At the DFT-r2SCAN level, Mn 2p core electrons in MnInO3 in P63/mmc, hexagonal (reference: ferromagnetic MnP, in space group 62) shows a binding energy from the valence band top of 639.45 eV, a binding energy shift of 0.75 eV and a screening part of the shift of 0.69 eV.
According to DFT-r2SCAN, AlGaN2(0001) covered by Yb3Ge5 has an interface energy of 1.27 J/m².
At the r²SCAN with spin–orbit coupling level, Ruddlesden-Popper Sr2MnO4 shows an orbital moments (spins along c, Mn) of -0.016 μB and an orbital moments (spins along [1 −1 0], Mn) of -0.013 μB.
At the r²SCAN+rVV10 level, LaO in P63/m, hexagonal shows a plasma frequency of 1.16 eV, a rms Fermi velocity of 1.93 ×10⁵ m/s, a resistivity times mean free path of 72.5 ×10⁻¹⁶ Ω m², a lowest plasma frequency of 0.93 eV, a highest plasma frequency of 1.52 eV and a resistivity times mean free path along best axis of 41.8 ×10⁻¹⁶ Ω m².